Crystal	Space group	Case	Functional	Result
HgW2Re4Se8	P-1, No. 2	-	HSE	formation energy -0.41 eV per atom
Mg2SnAs2	P-3m1, No. 164	-	r2SCAN+rVV10	volume 23.5 Å³ per atom
V2Mo2H	P-4m2, No. 115	-	r²SCAN	formation energy -0.14 eV per atom
(ClF2)(PF6)	P-1, No. 2	(110) face	r2SCAN+rVV10	surface energy 0.13 J/m²